Simulation summary

Formula; Symmetry; Case; Functional; Remark; HOMO position above bulk Ev, bulk bandgap 1.37 eV [eV]; Lowest empty electronic level referenced to the bulk Ev (Eg,bulk = 1.37 eV) [eV]
GaAs; F-43m; perfect screw dislocation, Burgers vector 1/2⟨110⟩, line along ⟨110⟩, core structure: shuffle set, in the middle of a six-membered ring, dipole array with cores 20 Å apart; dielectric-dependent r2SCAN hybrid on r2SCAN geometries; the same calculation in HSE06 missed its lab check; 0.18; 1.07